Computed values

When MgGeO₃ (Pbca) is calculated with HSE06 with spin-orbit coupling, the ΔEg (smallest vertical gap minus band gap, HSE06 with SOC) is 0.00 eV and the HSE06 band gap reduction due to spin-orbit coupling is 0.00 eV.

We ran r2SCAN+rVV10 on YSb₃Se₆ (P2₁/m) and found that its ΔHf is -0.7 eV per atom.

When HgZn₂Se₃ (Cc) is calculated with ensemble Monte Carlo (on r2SCAN's valleys corrected by HSE06), the electron ⟨v⟩ over the first 50 nm travelled at F = 100 kV/cm is 4.13 10⁷ cm/s and the electron vd (100 kV/cm) is 0.72 10⁷ cm/s.

When Zr₂Sb (I4/mmm) is calculated with anisotropic Eliashberg theory in r2SCAN, the Tc (anisotropic Eliashberg, r2SCAN) is 0.6 K.

When LiHoSe₂ (R3̄m) is calculated with r2SCAN, the atomic volume is 23 Å^3/atom.

We ran r2SCAN+rVV10, from the Fermi surface on MgAu₂ (I4/mmm) and found that its average Drude plasma frequency is 8.18 eV.

When CoTa6C3S6 (C2/m) is calculated with r2SCAN, the crystallographic density Dx is 9.50 g/cm^3, the ΔE vs. competing phases is 19 meV/atom, the crystal binding energy relative to isolated atoms is 6.80 eV per atom and the N(EF) is 0.26 per eV per atom.

When MgV₄O₁₀ (P1̄) is calculated with Boltzmann equation in r2SCAN+U (remark: without scattering by spins), the κ_lat anisotropy ratio (max/min) at 300 K from BTE calculations using r2SCAN with a Hubbard U correction is 1.52, the lowest directional κL at 300 K (r2SCAN+U, phonon BTE) is 6.98 W/mK and the κl,avg at T = 300 K from r²SCAN+U is 9.00 W/mK.

We ran r2SCAN on SrNi₂Al₉ (P6/mmm) and found that its ΔHf is -0.4 eV per atom.

When Cu₃TaSe₂S₂ (Cmm2) is calculated with HSE06, the lattice contribution to the thermal conductivity at 300 K, maximum over all directions (Boltzmann transport, HSE06) is 4.99 W/mK.

We ran HSE06 on Lu₂CdO₄ (Pnma) and found that its calculated minimum direct band gap is 3.39 eV.

When Ta₂Re (I4/mmm) is calculated with r2SCAN, the shear modulus μ is 135 GPa and the elastic modulus is 345 GPa.

When NaNdBr4 (P-1) is calculated with r2SCAN+rVV10, the ΔHf is -2.0 eV per atom.

When Zn5Te4Se (Imm2) is calculated with r2SCAN, the r2SCAN high-frequency relative permittivity is 7.61.

We ran the Boltzmann equation for a metal (on r2SCAN's electron-phonon coupling, with PBEsol's spin-orbit correction) on Ta3NbC (C2/m) and found that its r2SCAN electron mean free path at 300 K, including any spin-orbit correction is 5.1 nm, its intrinsic (phonon-limited) resistivity ρe-ph at T = 300 K (r²SCAN plus SOC correction, if any) is 22.41 μΩ-cm, its r2SCAN square-wire resistivity ρ (w = 8 nm, T = 300 K, any SOC correction included) is 16.8 μΩ-cm, its electron Drude lifetime τD at T = 300 K from r2SCAN, with spin–orbit correction if any is 9.1 fs, its ratio of the largest to the smallest principal resistivity is 5.89 and its phonon-limited electrical resistivity at 300 K in the lowest-resistivity direction is 12.05 μΩ-cm.

When Ni4TiGeO8 (F-43m) is calculated with r2SCAN+U, the crystallographic density Dx is 5.62 g/cm^3 and the ΔE vs. competing phases is 2 meV/atom.

When AlTi2V2N3 (P63/mmc) is calculated with r2SCAN, for the best-conducting or the mean polarisation (remark: above a zero of ε1 at 0.37 eV that is too damped to count), the lowest plasmon energy (best-conducting or mean polarization) is 13.54 eV.

When CaMgBi2 (P4/nmm) is calculated with G0W0 from r2SCAN (remark: a lower bound), the τe at 2 eV (G₀W₀) is 32.9 fs and the electron inelastic mean free path λ at 2 eV in the G0W0 approximation is 15.6 nm.

When Ca₂In₂O₅ (Pnma) is calculated with a fit to the RPA's screening (on r2SCAN's bands), the inverse screening length is 1.36 Å⁻¹.

We ran r2SCAN on Mn₄Ta₂O₉ (P3̄c1) and found that its ΔHf is -2.5 eV per atom.

When ZrRh (Cmcm) is calculated with isotropic Eliashberg theory in r2SCAN, the superconducting critical temperature Tc (isotropic Migdal–Eliashberg, r2SCAN, with any spin–orbit coupling correction) is 1.5 K.

We ran PBEsol on ZrTa₃N₄ (Pm3̄m) and found that its shear modulus μ is 150 GPa and its elastic modulus is 393 GPa.

We ran r2SCAN on NdMgGa (P6̄2m) and found that its crystallographic density Dx is 5.45 g/cm^3, its ΔE vs. competing phases is -60 meV/atom and its N(EF) is 0.11 per eV per atom.

We ran HSE06 on Sc₂GeTe₄ (C2/m) (temperature: 300) and found that its lattice thermal conductivity along the c axis at 300 K (BTE, HSE06) is 0.99 W/mK.

We ran r2SCAN, from the optical spectrum on CaYSi2 (Pmmn) and found that its plasma frequency ωp of the free electrons is 2.93 eV.

When La4BiSe3 (R-3m) is calculated with phonons alone in r2SCAN, at 300 K, the electron MFP at 300 K from r²SCAN is 5.6 nm.

We ran perturbation theory (r2SCAN) on RbCaAs (P4/nmm) and found that its high-frequency dielectric constant used as input to AMSET is 5.2.

We ran r2SCAN on ordered Mg₀.₈Cd₀.₂S (I4̄m2) and found that its bulk modulus K is 60 GPa.

When the Ti₄Ir₃(105) surface (I4/mmm) is calculated with r2SCAN, the WF is 3.9 eV.

We ran r2SCAN on Ti₃Al₂ (I4/mmm) and found that its crystallographic density Dx is 3.98 g/cm^3, its ΔE vs. competing phases is 24 meV/atom, its crystal binding energy relative to isolated atoms is 4.61 eV per atom and its N(EF) is 0.73 per eV per atom.

When La2Rh3Ga5 (Ibam) is calculated with r2SCAN, the bulk modulus K is 116 GPa.

When BiCrO₃ (C2/c) is calculated with r2SCAN, the shear modulus μ is 82 GPa and the elastic modulus is 207 GPa.